Calculated properties

Compound & Space group & System & measured & Theory & Remark & Result \\
\hline
ZnBe$_{3}$S$_{3}$Se & R3m & - & - & PET-OMat-S (machine-learned potential) & without LO-TO splitting & highest Γ-point phonon frequency 605 cm^-1 \\
TiRuCN & P6$_{3}$mc & - & - & MACE-MPA-0 (machine-learned potential) & - & E$_{f}$ -0.34 eV per atom \\
ScNbO4 & P-4m2 & - & - & DFT (PBE) & doubtful & electron effective mass m* 0.63 mₑ \\
ZrN & Fm$\bar{3}$m & at the lattice parameters of NbN & - & TPSS & doubtful & average Fermi velocity 11.24 10⁵ m/s \\
ordered Ta$_{0.5}$Nb$_{0.5}$Bi & Pc & - & - & PET-OMAD-S (machine-learned potential) & - & bulk elastic modulus 118 GPa \\
rock-salt GaN & Fm$\bar{3}$m & uniaxial strain ∥ [111]: -0.8% & unstrained GaN (wurtzite): electron mass 0.2 m_e (Gamma valley) & PW91 & - & electron effective mass m* 0.22 mₑ \\
ordered WS$_{1.25}$Se$_{0.75}$ & Pm & (001) plane strained biaxially by -0.5% & - & GFN1-xTB (tight binding) & doubtful & electron effective mass m* 0.64 mₑ \\
ZrWS$_{4}$ & P222$_{1}$ & - & - & HSEsol & doubtful: it includes the strain energy of another functional's geometry & total energy with respect to the I$\bar{4}$-ordered phase -32.71 meV/atom \\